Simulation summary

Calculations on an O atom (neighbours In at 2.17 Å (which has 5 O), In at 2.18 Å (4 O), In at 2.26 Å (6 O), In at 2.30 Å (6 O); 3.77 Å from the defect) at an O vacancy (charge 0; the missing O was bonded to 2 In and 1 Zn; nearest metals In at 1.5 Å, In at 1.9 Å, Zn at 2.1 Å, Zn at 3.6 Å and In at 3.6 Å) in amorphous In-Zn-O with In:Zn = 2:1 (broadening = 1 eV, energy calibrated to expt. ZnO peak) with r²SCAN with half a core hole (remark: not checked against measurements; a learned potential made the glass; includes a lasting rearrangement of the glass) yield an O K-edge absorption cross section at the 1st of 2 peaks of 1.11 Mb and a X-ray absorption cross-section σ at the 2nd of 2 O K-edge peaks of 1.03 Mb.